At the HSE06 ΔSCF on r2SCAN geometries level, an O atom (neighbours Zn at 2.02 Å (which has 3 O), Zn at 2.03 Å (4 O), In at 2.16 Å (6 O), In at 2.17 Å (6 O); 2.52 Å from the defect) at an O vacancy (charge 0; the missing O was bonded to 1 Ga and 2 Zn; nearest metals Ga at 1.5 Å, Zn at 1.5 Å, Zn at 2.2 Å, Ga at 3.2 Å and Ga at 3.6 Å) in amorphous form of InGaZnO₄ (remark: not checked against measurements; a learned potential made the glass) shows an oxygen 1s core-level binding energy minus its mean value in the film without defects of -0.50 eV.
According to optB88-vdW//rev-vdW-DF2, BCl₂ adsorbed on B-precovered Mo(110) with 23.2 B atoms per nm² (1.12 nm² cell) (remark: the same calculation in rev-vdW-DF2 missed its lab check on clean surfaces; an adsorbed state may be short-lived) has a change in adsorption energy relative to the clean surface (positive = weaker binding) of 0.47 eV.
At the r2SCAN on r2SCAN+rVV10 geometries level, a C atom (in a molecule with no bond to the surface; bonded to 3 H and C; C-C 1.50 Å; one of 2 alike) of intact adsorbed (2,4-dimethylpentadienyl)(ethylcyclopentadienyl)ruthenium on amorphous SiO₂ surface at a coverage of 4.1 OH per nm² (coverage 0.69 per nm²) (remark: one small patch, and a learned potential made the glass; the surface is metastable, as it has a lower form) shows an atoms-in-molecules (AIM) charge on C in the ground state of 0.02 e, an atoms-in-molecules (AIM) charge on C with the core vacancy present and its charge counted of -1.11 e and an increase in the adsorbate's Bader electron population with the core hole (an overestimate of the charge transfer) of 0.05.
At the RPBE level, the Σ41 (443)[1-10] symmetric tilt grain boundary in fcc Ir (remark: the same calculation in r2SCAN missed its lab check; a lower structure may exist) shows an excess energy of the grain boundary per unit area of 1.344 J m⁻².
At the DFT (r2SCAN) level, N at the (11-24)[1-100] symmetric tilt grain boundary of hcp Ru (one solute atom per 0.65 nm²) (remark: only its sign was checked against measurements; the host has moments that may be an artifact) shows a Rice-Wang ΔW_sep per solute, no solute migration to a better surface site after cleavage (< 0 embrittling) of -0.93 eV and a ΔW_sep (solute at its as-cleaved surface site) of -0.23 J m⁻².
According to DFT (PBEsol), the band of the torsion of CH3 bonded to C (mixed with the skeletal bend at Hf bonded to three N and O; skeletal bend at N bonded to two C and Hf; one mode per cell) at the reacting site after the step O-H* + Hf(NEtMe)4 → O-Hf(NEtMe)3* + HNEtMe on Si(100)-(2×1), with one OH and one H on each dimer, and every OH on the same side of the row (1.2 nm² cell) (remark: not checked against measurements; the product may have lower forms) has an infrared intensity I_⊥ (per cell, field perpendicular to the surface plane) of 1.0 km/mol.
According to RPBE, Si substituting for Ru at the coincidence interface of RuAl(110) with Ta-terminated WC-type TaN(0001) (one solute atom per 1.51 nm², matched at 6:10 surface cells, rotated by 24.7°, TaN strained by 1.6% and -0.5%) (remark: not checked against measurements; an idealized interface, with no sites tried inside the TaN; a lower, rearranged form isn't counted) has a minimum segregation energy over all sites, relative to a substitutional site in bulk RuAl (negative if bound) of -0.33 eV.
At the DFT (r2SCAN) level, carbon trapped by the aluminum vacancy in RhAl in #221 (remark: not checked against measurements) shows a log10 of the vacancy-to-host-atom ratio at which half of the carbon is trapped at 100 °C of -8.2, a log10 of the vacancy-to-host-atom ratio at which half of the carbon is trapped at 400 °C of -4.9 and a log10 of the vacancy-to-host-atom ratio at which half of the carbon is trapped at 800 °C of -3.4.
At the scalar-relativistic r2SCAN level, the K + Sn system (two neutral atoms in free space) (lowest electronic state found, the interaction energy over the bare nuclei's repulsion) (remark: not checked against measurements) shows an interatomic screening function at 1.2 Å separation of 0.00658, an interatomic screening function at 1.3 Å separation of 0.00494, an interatomic screening function at 1.4 Å separation of 0.00368, an interatomic screening function at 1.5 Å separation of 0.00274, an interatomic screening function at 1.6 Å separation of 0.00203 and an interatomic screening function at 1.8 Å separation of 0.00113.
At the DFT (PBEsol) level, As in place of Si at the Σ = 5 (310) symmetric tilt grain boundary (tilt axis [001]) in fluorite CoSi₂ (one solute atom per 0.89 nm²) (remark: not checked against measurements) shows a minimum segregation energy over all sites, relative to a substitutional site in bulk CoSi₂ (negative if bound) of -0.69 eV.